Calculated properties

compound  system  theory  remark  result
bare Ru(0001) following fluorine adsorption, 23.8 × 10¹⁴ cm⁻² F added  reaction HF(g) → F(surface) + 1/2 H2(g), A = 0.76 nm² per surface cell  RPBE//r2SCAN+rVV10  r2SCAN+rVV10 missed its lab check; a rebuilt layer, which a real surface needn't reach  avg. reaction energy, zero to current coverage 0.56 eV
initially bare wurtzite ZnO(10-10) after substitution of 0.7 O/nm² by S  reaction O(surface) + 1/2 S2(g) → S(surface) + 1/2 O2(g), A = 1.34 nm² per surface cell  r2SCAN+rVV10  not checked against measurements  avg. reaction energy, zero to current coverage 0.44 eV
initially bare Si(100), with buckled dimers (p(2×2)), after adsorbing 6.8 HF per nm²  reaction HF(g) → HF(surface, split or whole), 1.18 nm² cell  RPBE//r2SCAN+rVV10  r2SCAN+rVV10 missed its lab check on metals; a rebuilt layer, which a real surface needn't reach  avg. reaction energy, zero to current coverage -1.90 eV; ΔEr averaged over the coverage interval starting at 5.1 nm⁻² and ending at this coverage -1.38 eV
AlN(10-10), with one OH on each top Al and one H on each top N, after replacing 6.5 OH per nm² by F  reaction OH(surface) + 1/2 F2(g) → F(surface) + 1/2 O2(g) + 1/2 H2(g), A = 0.93 nm² per surface cell  r2SCAN+rVV10  not checked against measurements; the starting surface has a lower form  avg. reaction energy, zero to current coverage -0.79 eV
bare Ir(111) following hydrogen adsorption, 23.6 × 10¹⁴ cm⁻² H added  reaction 1/2 H2(g) → H(surface), A = 0.76 nm² per surface cell  RPBE//r2SCAN+rVV10  r2SCAN+rVV10 missed its lab check  avg. reaction energy, zero to current coverage -0.15 eV; ΔEr averaged over the coverage interval starting at 15.7 nm⁻² and ending at this coverage -0.05 eV
rearranged form of amorphous Si3N4 with NH2 and NH, after replacing 1.7 NH2 per nm² by Cl  reaction NH2(surface) + HCl(g) → Cl(surface) + NH3(g), 1.16 nm² cell  r2SCAN+rVV10  not checked against measurements; its edge-sharing tetrahedra may be unusually reactive; one patch of a glass that a learned potential made  avg. reaction energy, zero to current coverage -0.50 eV; ΔEr averaged over the coverage interval starting at 0.9 nm⁻² and ending at this coverage -0.43 eV
bare Mo(100) following chlorine adsorption, 15.2 × 10¹⁴ cm⁻² Cl added  reaction Cl(g) → Cl(surface), A = 0.79 nm² per surface cell  rev-vdW-DF2//r2SCAN+rVV10  r2SCAN+rVV10 missed its lab check; a rebuilt layer, which a real surface needn't reach; r2SCAN+rVV10's magnetism here may be an artefact  avg. reaction energy, zero to current coverage -3.57 eV
hydroxylated hexagonal La2O3(0001) (rearranged, surface OH) with 0.8 HCl/nm² adsorbed  reaction HCl(g) → HCl(surface, split or whole), A = 1.20 nm² per surface cell  rev-vdW-DF2//r2SCAN+rVV10  not checked against measurements  avg. reaction energy, zero to current coverage -2.23 eV
initially bare Cu(110), after adsorbing 2.8 Cl per nm²  reaction 1/2 Cl2(g) → Cl(surface), 0.72 nm² cell  rev-vdW-DF2//r2SCAN+rVV10  r2SCAN+rVV10 missed its lab check  avg. reaction energy, zero to current coverage -2.20 eV; ΔEr averaged over the coverage interval starting at 1.4 nm⁻² and ending at this coverage -2.21 eV
initially clean m-HfO2(001) with 17.1 HF/nm² adsorbed (rearranged structure)  reaction HF(g) → HF(surface, split or whole), A = 1.05 nm² per surface cell  (RPA+rSE)@PBEsol//r2SCAN+rVV10  not checked against measurements; a rebuilt layer, which a real surface needn't reach; rSE may overbind here  avg. reaction energy, zero to current coverage -1.52 eV
bare Al(111) following oxygen adsorption, 4.8 × 10¹⁴ cm⁻² O added  reaction 1/2 O2(g) → O(surface), A = 0.83 nm² per surface cell  rev-vdW-DF2//r2SCAN+rVV10  r2SCAN+rVV10 missed its lab check  avg. reaction energy, zero to current coverage -4.62 eV; ΔEr averaged over the coverage interval starting at 3.6 nm⁻² and ending at this coverage -4.72 eV
initially clean TiN(100) after adsorption of 16.8 F atoms per nm²  reaction F(g) → F(surface), A = 0.71 nm² per surface cell  r2SCAN+rVV10  not checked against measurements; a rebuilt layer, which a real surface needn't reach; the slab may be too thin  avg. reaction energy, zero to current coverage -4.88 eV
initially clean InP(110) after adsorption of 5.4 H atoms per nm²  reaction H(g) → H(surface), A = 1.47 nm² per surface cell  rev-vdW-DF2//r2SCAN+rVV10  r2SCAN+rVV10 missed its lab check on metals  avg. reaction energy, zero to current coverage -2.60 eV
rearranged configuration of F-bearing a-SiO2 after HF adsorption at 2.8 molecules/nm²  reaction HF(g) → HF(surface, split or whole), A = 1.45 nm² per surface cell  RPA@PBEsol//r2SCAN+rVV10  not checked against measurements; a rebuilt layer, which a real surface needn't reach; one patch of a glass that a learned potential made  avg. reaction energy, zero to current coverage -0.66 eV
initially clean cubic TaN(100) after adsorption of 15.6 Cl atoms per nm²  reaction HCl(g) → Cl(surface) + 1/2 H2(g), A = 0.77 nm² per surface cell  rev-vdW-DF2//r2SCAN+rVV10  not checked against measurements; a rebuilt layer, which a real surface needn't reach; r2SCAN+rVV10's magnetism here may be an artefact; the slab may be too thin; the starting surface has a lower form  avg. reaction energy, zero to current coverage -1.29 eV
fluorinated monoclinic-phase ZrO2(001), 7.5 bridging F per nm², after adsorbing 3.7 HF per nm²  reaction HF(g) → HF(surface, split or whole), A = 1.07 nm² per surface cell  rev-vdW-DF2//r2SCAN+rVV10  not checked against measurements  avg. reaction energy, zero to current coverage -1.36 eV; ΔEr averaged over the coverage interval starting at 1.9 nm⁻² and ending at this coverage -1.32 eV
hydroxylated α-Al2O3(0001), with 15.3 bridging OH per nm², after replacing 0.7 OH per nm² by Br  reaction OH(surface) + HBr(g) → Br(surface) + H2O(g), 1.37 nm² cell  rev-vdW-DF2//r2SCAN+rVV10  not checked against measurements  avg. reaction energy, zero to current coverage 0.30 eV
initially clean GaN(10-10) after adsorption of 18.3 F atoms per nm²  reaction 1/2 F2(g) → F(surface), A = 0.99 nm² per surface cell  HSE06//r2SCAN+rVV10  not checked against measurements; a rebuilt layer, which a real surface needn't reach  avg. reaction energy, zero to current coverage -3.14 eV; ΔEr averaged over the coverage interval starting at 12.2 nm⁻² and ending at this coverage -3.11 eV
initially clean RuAl(110) after adsorption of 16.0 Cl atoms per nm²  reaction HCl(g) → Cl(surface) + 1/2 H2(g), A = 1.00 nm² per surface cell  r2SCAN+rVV10  this method missed its lab check; a rebuilt layer, which a real surface needn't reach; r2SCAN+rVV10's magnetism here may be an artefact  avg. reaction energy, zero to current coverage -0.97 eV
Ge(111) with one H on every top Ge atom after H→I exchange of 2.4 per nm²  reaction H(surface) + 1/2 I2(g) → I(surface) + 1/2 H2(g), A = 1.25 nm² per surface cell  r2SCAN+rVV10  this method missed its lab check on metals  avg. reaction energy, zero to current coverage -1.11 eV
initially bare Si0.5Ge0.5(100), with buckled dimers (p(2×2)), after adsorbing 3.3 Br per nm²  reaction 1/2 Br2(g) → Br(surface), A = 1.23 nm² per surface cell  rev-vdW-DF2//r2SCAN+rVV10  r2SCAN+rVV10 missed its lab check on metals; one random arrangement of the alloy  avg. reaction energy, zero to current coverage -2.04 eV; ΔEr averaged over the coverage interval starting at 1.6 nm⁻² and ending at this coverage -2.09 eV
HBr-treated bixbyite In2O3(111) (bare before treatment, 0.6 HBr/nm² adsorbed)  reaction HBr(g) → HBr(surface, split or whole), A = 1.78 nm² per surface cell  RPBE//r2SCAN+rVV10  not checked against measurements  avg. reaction energy, zero to current coverage -2.06 eV
surface obtained from bare a-InGaZnO4 by exchanging 7.7 O per nm² for 2 F apiece  reaction O(surface) + 2 HF(g) → 2 F(surface) + H2O(g), A = 1.16 nm² per surface cell  RPA@PBEsol//r2SCAN+rVV10  not checked against measurements; a rebuilt layer, which a real surface needn't reach; one patch of a glass that a learned potential made  avg. reaction energy, zero to current coverage -1.54 eV
4H-SiC(0001), with one H on each top Si atom, after replacing 3.1 H per nm² by F  reaction H(surface) + 1/2 F2(g) → F(surface) + 1/2 H2(g), A = 0.98 nm² per surface cell  rev-vdW-DF2//r2SCAN+rVV10  r2SCAN+rVV10 missed its lab check on metals; on the hexagonally stacked one of this polytype's two terraces  avg. reaction energy, zero to current coverage -3.99 eV